Simulation summary

SnSi3Ge4 (P3m1), at 1.5 GPa
functional: optB88-vdW
V/N: 23.5 Å3/atom

Sn6SiC (P3m1), +1.5% biaxial strain in the (0001) plane
functional: PBEsol
softest optical mode frequency at q = 0 (negative if unstable): 24.26 cm-1